First-principles data

amorphous InGaZnO4 quenched at 3 K/ps, O atom (neighbours Ga at 1.87 Å (which has 5 O), Zn at 1.95 Å (4 O), In at 2.18 Å (6 O); 3.51 Å from the defect) at an O vacancy holding one H (charge -1; as H on metal; the missing O was bonded to 1 In, 1 Ga and 1 Zn; nearest metals In at 1.7 Å, Ga at 1.8 Å, Zn at 2.1 Å, Zn at 2.8 Å and Ga at 3.1 Å) / LAK ΔSCF on r2SCAN geometries (remark: not checked against measurements; a learned potential made the glass; metals trap two of the electrons, and in HSE06 such forms are almost never as stable as charge +1; without the cell's charged background, about 0.2 eV higher per unit of positive charge) / XPS chemical shift ΔEb of the O 1s level relative to its mean in the defect-free film -0.37 eV